{"compound": "non-crystalline In₂O₃", "system": "O atom (bonded to 3 In; 3.18 Å from the defect) at interstitial H (charge -1; as H on metal; nearest metals In at 1.7 Å, In at 2.0 Å, In at 3.0 Å, In at 3.1 Å and In at 3.1 Å)", "method": "r2SCAN", "remark": "such values missed their lab check; a learned potential made the glass; usually not the lowest form at this charge; includes a lasting rearrangement of the glass", "quadrupole coupling C_Q of ¹⁷O [MHz]": 5.93, "field-gradient asymmetry η": 0.83}
{"compound": "pair of neutral N and Pt atoms in vacuum", "system": "lowest electronic state found, spin-unrestricted", "method": "scalar-relativistic ωB97M-V", "remark": "unlike r2SCAN's", "net number of unpaired spins (0.4 Å apart)": 1, "net number of unpaired spins (0.6 Å apart)": 1}
{"compound": "aqueous conversion of [Zn(CHN4)(H2O)5]⁺ (octahedral, singlet, ligand bound by 1 ring N) to [Zn(CHN4)(H2O)4]⁺ (trigonal bipyramidal, singlet, ligand bound by 1 ring N)", "system": "balanced by liquid water; ligand, in any protonation state: tetrazolate", "method": "r2SCAN-D4/SMD//B3LYP-D4 with no outer waters", "remark": "not checked against measurements", "standard Gibbs energy change at 25 °C [kJ/mol]": 4.7}
{"compound": "interstitial H near the interface of amorphous SiO2 on amorphous InGaZnO4", "system": "1.9 Å into the amorphous InGaZnO4 from interface 2, bonded to 1 O at charge +1, bonded to 1 Zn at charge -1", "method": "HSE06", "remark": "one site in one model; a metastable level; the glass itself may hold the carrier; the H stays a proton, with its electrons on the stack's own atoms; this method missed its lab check", "transition level above valence band of amorphous InGaZnO4 (0/-1) [eV]": 2.62, "transition level below conduction band of amorphous InGaZnO4 (0/-1) [eV]": 0.00, "transition level above valence band of amorphous SiO2 (0/-1) [eV]": 3.79, "transition level below conduction band of amorphous SiO2 (0/-1) [eV]": 3.69}
{"compound": "Zr at the Mo/α-Al₂O₃ coincidence phase boundary, (110) plane of Mo against the Al-terminated (0001) plane of α-Al₂O₃", "system": "one solute atom per 0.77 nm², matched at 11:4 surface cells, rotated by 7.1°, Al2O3 strained by 2.4% and -3.9%", "method": "r2SCAN", "remark": "not checked against measurements; an idealized interface, with no sites tried inside the Al2O3; the cell's two interfaces act on each other across the thin layer", "segregation energy from a substitutional site in bulk Mo (negative if bound) (most stable site) [eV]": -2.16}
{"compound": "Hf₀.₅Zr₀.₅O₂ in the tetragonal P42/nmc phase with 37.5% titanium substitution on the cation sublattice", "system": "stress-free, one quasi-random Ti12Hf10Zr10O64 cell", "method": "r2SCAN+rVV10", "remark": "the tetragonal cell is distorted, and is tetragonal only on average", "effective coordination number of Ti": 5.1, "mean bond length of Ti [Å]": 1.935, "effective coordination number of Hf": 6.3, "mean bond length of Hf [Å]": 2.111, "effective coordination number of Zr": 6.5, "mean bond length of Zr [Å]": 2.133}
{"compound": "amorphous Al₂O₃ with 7.2 OH groups/nm²", "system": "surface O atom (bonded to H and Al, and to B of the adsorbate; 0.2 Å below the adsorbate-free surface's top heavy atom) beside intact adsorbed BH3, coverage 0.90 per nm²", "method": "r2SCAN on r2SCAN+rVV10 geometries", "remark": "one small patch, and a learned potential made the glass; the surface is metastable, as it has a lower form; a bond of the surface opens", "Bader charge of O (ground state) [e]": -1.46, "Bader charge of O (with the core hole, counting its charge) [e]": -0.86}
{"compound": "ion-pair production in the gas phase (e + SiHF₂Cl → SiHF₂⁺ + Cl⁻ + e)", "method": "B2GP-PLYP-D3(BJ)//ωB97X-D3(BJ)", "remark": "not checked against measurements", "thermochemical threshold energy at 0 K [eV]": 9.78}
{"compound": "Si-N bond scission by aqueous HF in Si(NH₂)₂(OH)-N(SiH₃)₂ (a model cluster for Si3N4)", "system": "3 further explicit waters, etchant at 1 mol/L, associative path", "method": "r2SCAN-D4/SMD//B3LYP-D4", "remark": "this method missed its lab check; the change with temperature is unreliable; probably overstates the barrier, as another protonated group would leave first; another path, with a much lower barrier, may be taken instead; ωB97M-V's Si-N barriers are far below those from measured etch rates", "log10 of the Eyring rate per bond in s⁻¹ (80 °C, 1 mol/L of etchant)": 3.0}
{"compound": "SrF₂(111) slab", "system": "1.29 nm² cell", "method": "r2SCAN+rVV10", "highest occupied level of the slab (relative to vacuum) [eV]": -8.15, "lowest unoccupied level of the slab (relative to vacuum) [eV]": -0.95}
{"compound": "diamond cubic Si", "space_group": "Fd-3m", "system": "B on Si's site next to interstitial Fe, charge +1, spin 2, about Cs symmetry, nucleus: Si with 1 B at 2.10 Å and 3 Si at 2.39 Å, 4.27 Å from the atom with the most spin", "method": "PBEsol on HSE06 geometries", "net spin on the atom (in its Voronoi cell) [electrons]": 0.029}
{"compound": "C", "space_group": "Fd3̄m", "system": "titanium interstitial, neutral, 1e20 defects/cm³", "method": "PBEsol (partly with r2SCAN force constants) + T-matrix and Boltzmann transport", "remark": "the same calculation in r2SCAN missed its lab check; from a small supercell, whose images affect the defect strongly", "lattice thermal conductivity at 300 K (with only the defect's force-constant change, as if it had no mass) [W/(m K)]": 733}
{"compound": "CH₂CHCH₂ on NiSi(111) with mixed Ni/Si termination", "system": "1.16 nm² cell", "method": "rev-vdW-DF2", "remark": "the surface itself rearranges", "work function (6.0 per nm²) [eV]": 4.07, "mean Bader charge per adsorbate (6.0 per nm²) [e]": -1.07, "work function (6.9 per nm²) [eV]": 4.20, "mean Bader charge per adsorbate (6.9 per nm²) [e]": -0.98}
{"compound": "L12 ScRh₃", "system": "r2SCAN structure", "method": "PBEsol + Boltzmann transport with a constant mean free path", "remark": "not checked against measurements", "transverse orbital magnetoresistance Δρ/ρ (averaged over three axes, with field times mean free path at 100 T nm) [%]": 1.2, "transverse orbital magnetoresistance Δρ/ρ (averaged over three axes, with field times mean free path at 1000 T nm) [%]": 36, "longitudinal orbital magnetoresistance Δρ/ρ (averaged over three axes, with field times mean free path at 100 T nm) [%]": 0.48, "longitudinal orbital magnetoresistance Δρ/ρ (averaged over three axes, with field times mean free path at 1000 T nm) [%]": 6.1}
{"compound": "substitutional Ni at a lattice site 2.3 Å below the stepped Mo(321) surface", "method": "RPBE on rescaled rev-vdW-DF2 geometries", "remark": "the same calculation in rev-vdW-DF2 missed its lab check on pure metals", "substitution energy (Ni taken from ferromagnetic solid Ni, Mo returned to solid Mo) [eV]": 0.93, "segregation energy (from the like site 4.0 Å deep, negative if this site is favored) [eV]": 0.13}
{"compound": "a-InGaZnO₄ (cooling rate 3 K/ps)", "system": "In atom (neighbours O at 2.05, 2.16, 2.19 and 2.37 Å; nearest metal Zn at 2.95 Å; 2.04 Å from the defect) at an O vacancy holding one H (charge 0; as H on metal; the missing O was bonded to 1 In, 1 Ga and 1 Zn; nearest metals Ga at 2.0 Å, In at 2.0 Å, Zn at 2.1 Å, Zn at 2.8 Å and Ga at 3.0 Å)", "method": "LAK on r2SCAN geometries", "remark": "not checked against measurements; a learned potential made the glass; it may ionize in a larger cell; the isotropic part lacks core polarization; this form is never the stable one in HSE06", "isotropic ¹¹⁵In hyperfine coupling [MHz]": 1379, "principal ¹¹⁵In hyperfine value (smallest in size) [MHz]": 1344, "principal ¹¹⁵In hyperfine value (middle in size) [MHz]": 1347, "principal ¹¹⁵In hyperfine value (largest in size) [MHz]": 1447}
{"compound": "In-Ga-Zn oxide (amorphous, 3:2:1 metal atomic ratio)", "system": "Ga atom (bonded to 4 O at 1.78 to 1.91 Å), defect-free, quenched sample 2", "method": "HSE06 on r2SCAN geometries", "remark": "such values missed their lab check; a learned potential made the glass", "quadrupole coupling C_Q of ⁷¹Ga [MHz]": -26.0}
{"compound": "erbium-doped wurtzite GaN (25% of cation sites)", "system": "stress-free, one quasi-random Ga36Er12N48 cell", "method": "PBEsol", "remark": "not checked against measurements", "electromechanical coupling kt² [%]": 7.8}
{"compound": "N on O's site in amorphous In-Ga oxide (In:Ga = 1:5)", "system": "at an O site originally bonded to Ga at 1.87 Å, Ga at 1.94 Å, In at 2.16 Å, Fermi level at the conduction band minimum, against ½N2 and ½O2", "method": "r2SCAN", "remark": "a learned potential made the glass; not checked against measurements, and a related check on crystals missed; one site in one model", "formation energy (charge -1) [eV]": 3.18}
{"compound": "H atom at an interstitial site inside a suspended 2H-MoSe₂ monolayer", "method": "HSE06", "remark": "such sites, shapes and spins missed their lab check", "distance from the H atom to its nearest neighbour, Mo (charge -1) [Å]": 1.72, "Bader charge of the H atom (charge -1) [e]": -0.20}
{"compound": "gas-phase reaction Hf(SiH3)(NMe2)3 → Hf(SiH3)(NMe2)2 + NMe2", "method": "a collision-limit estimate on ωB97M-V//PBE0-D3(BJ)", "remark": "not checked against measurements", "log10 of an upper bound on the high-pressure rate constant in s⁻¹ (200 °C)": -25.7, "log10 of an upper bound on the high-pressure rate constant in s⁻¹ (300 °C)": -17.6, "log10 of an upper bound on the high-pressure rate constant in s⁻¹ (400 °C)": -11.9}
{"compound": "gaseous WO(OH)", "system": "name: hydroxooxotungsten", "method": "ωB97M-V//ωB97X-D3(BJ)", "remark": "a ground state's spin is unsure", "W 6s share of the extra electron's orbital in the relaxed anion [%]": 69, "W 5d share of the extra electron's orbital in the relaxed anion [%]": 23, "share of the extra electron's orbital in the relaxed anion that lies outside the free atoms' occupied shells [%]": 5, "root-mean-square radius of the extra electron's orbital in the relaxed anion [Å]": 2.1}
{"compound": "B-doped 3C-SiC (F-43m) with 6.25% of the C sites substituted (3.0×10²¹ cm⁻³)", "system": "periodic array of neutral dopants, at the undoped r2SCAN lattice, no spin-orbit coupling", "method": "HSE06 on r2SCAN geometries", "remark": "not checked against measurements; the mass is rough, as the band is strongly mixed", "band velocity relative to the undoped band's (corrected for the array's band folding, at the Fermi surface)": 1.04}
{"compound": "vapor-phase elimination of atomic F from OsO₃F to give OsO₃", "method": "CCSD(T)//ωB97X-D3(BJ)", "remark": "not checked against measurements; some of this molecule's thresholds have a large triples correction", "bond dissociation energy at 0 K [eV]": 2.53}
{"compound": "gaseous RuF(OH)", "system": "name: fluoro(hydroxo)ruthenium", "method": "PBE0-D3(BJ)//ωB97X-D3(BJ)", "remark": "not checked against measurements; a ground state's spin is unsure", "adiabatic ionization energy [eV]": 9.42}
{"compound": "CF₂ on the bare In₀.₅Ga₀.₅As(110) surface", "system": "coverage 0.69 per nm², intact", "method": "RPBE-D3//r2SCAN+rVV10", "remark": "the same calculation in r2SCAN+rVV10 missed its lab check; the alloy is an ordered stand-in; a bond of the surface opens", "adsorption energy (negative if bound) [eV]": -1.15}
{"compound": "gas-phase reaction Al(NMe2)(OiPr)2 → Al(OiPr)2 + NMe2", "method": "a collision-limit estimate on ωB97M-V//PBE0-D3(BJ)", "remark": "not checked against measurements", "log10 of an upper bound on the high-pressure rate constant in s⁻¹ (200 °C)": -23.7, "log10 of an upper bound on the high-pressure rate constant in s⁻¹ (300 °C)": -16.1, "log10 of an upper bound on the high-pressure rate constant in s⁻¹ (400 °C)": -10.8}
{"compound": "SnO₂ (P42/mnm) doped on the O site at an atomic ratio H/(H + O) = 1.56% (8.6×10²⁰ cm⁻³)", "system": "periodic array of neutral dopants, at the undoped r2SCAN lattice, no spin-orbit coupling", "method": "TASK on r2SCAN geometries", "remark": "not checked against measurements", "Fermi level above the conduction band edge (undoped host with as many electrons in rigid bands) [eV]": 1.036, "density of states at the Fermi level (undoped host with as many electrons in rigid bands) [per eV per cm³]": 1.5e+21}
{"compound": "gaseous B(allyl)Me", "system": "name: (allyl)(methyl)boron", "method": "ωB97M-V//ωB97X-D3(BJ)", "remark": "not checked against measurements", "adiabatic ionization energy [eV]": 6.63}
{"compound": "V_O near an interface of HfO₂/SiO₂/Si(001)", "system": "0.3 Å into the Si from interface 1, the upper (001) face of Si against SiO2, total charge 0, reaction: Si-Si + NH3 → Si-NH2 + H-Si", "method": "RPBE", "remark": "one path at one site in one model; not checked against measurements", "energy of the initial state relative to the neutral site alone and NH3 in the gas [eV]": -1.24, "energy of the transition state relative to the neutral site alone and NH3 in the gas [eV]": 2.58, "energy of the final state relative to the neutral site alone and NH3 in the gas [eV]": 1.38}
{"compound": "Pca2₁ HfO₂:N (3.12% anion-site substitution, 1.56% of O sites vacant for charge compensation)", "system": "(111) film at 0% biaxial strain, Hf32O61N2 cell, single domain, axis 1 the long one and 3 along the polarization as counted from fluorite", "method": "r2SCAN", "remark": "not checked against measurements", "elastic constant C11 [GPa]": 386, "elastic constant C22 [GPa]": 409, "elastic constant C33 [GPa]": 415, "elastic constant C23 [GPa]": 135, "elastic constant C13 [GPa]": 113, "elastic constant C12 [GPa]": 147}
{"compound": "the reaction C2H5* → CH3CH* + H* on Ni-terminated δ-Ni2Si(100) (axes b < a < c)", "method": "harmonic transition-state theory on r2SCAN+rVV10//rev-vdW-DF2", "remark": "the same calculation in rev-vdW-DF2 missed its lab check on barriers", "log10 of the forward rate constant in s⁻¹ (200 °C)": 6.5, "log10 of the forward rate constant in s⁻¹ (300 °C)": 7.7, "log10 of the forward rate constant in s⁻¹ (400 °C)": 8.5, "log10 of the backward rate constant in s⁻¹ (300 °C, per site at unit coverages)": 10.5}